DFT results

Q: What does r²SCAN give for SrYGa4 (I-4m2, no. 119)?
A: The lowest optical phonon at the zone centre (negative if imaginary) is 61.59 cm⁻¹.

Task: estimate the r2SCAN+D3(BJ) result for Hf2TiSe3Te3 (P3m1, no. 156) (external pressure of 1.5 GPa).
Answer: density of states within about 0.2 eV of the Fermi level 0.237 states/eV per atom